1. monoclinic zirconium oxide (P2₁/c), La_Zr-Cl_O complex, charge -1, spin 1/2, on the O site with 3 Zr at a mean 2.09 Å, about C1 symmetry, nucleus: Cl with 2 Zr at 2.46 to 2.49 Å, 2 O at 2.60 to 2.67 Å and 1 La at 2.78 Å, part of the defect, 2.49 Å from the atom with the most spin: HSE06 (remark: the sign means little, as η is near 1) quadrupole coupling eQVzz/h of ³⁵Cl -12.0 MHz, field-gradient asymmetry η 0.98
2. α-Al2O3 (R-3c), Cl on O's site next to Zr on Al's site, charge +1, spin 1/2, about C1 symmetry, nucleus: Cl with 3 Al at 2.13 to 2.27 Å and 1 Zr at 2.39 Å, part of the defect, 2.39 Å from the atom with the most spin: r²SCAN on HSE06 geometries quadrupole coupling eQVzz/h of ³⁵Cl 14.2 MHz, net spin on the atom (in its Voronoi cell) 0.051 electrons
3. monoclinic gallia, Cl_O-Be_Ga complex, charge +1, spin 1/2, on the Ga site with 4 O at a mean 1.84 Å and the O site with 3 Ga at a mean 1.91 Å, about C1 symmetry, nucleus: Cl with 1 Be at 2.15 Å and 2 Ga at 2.36 to 2.40 Å, part of the defect, 2.89 Å from the atom with the most spin: DD-PBE0 on HSE06 geometries quadrupole coupling eQVzz/h of ³⁵Cl 15.9 MHz, net spin on the atom (in its Voronoi cell) 0.021 electrons
4. cubic yttrium(III) oxide (Ia-3), Cl_O, charge -1, spin 1, about C1 symmetry, nucleus: Cl with 4 Y at 2.54 to 2.75 Å and 2 O at 2.90 Å, part of the defect, 2.66 Å from the atom with the most spin: r²SCAN on HSE06 geometries quadrupole coupling eQVzz/h of ³⁵Cl -5.28 MHz, net spin on the atom (in its Voronoi cell) 0.013 electrons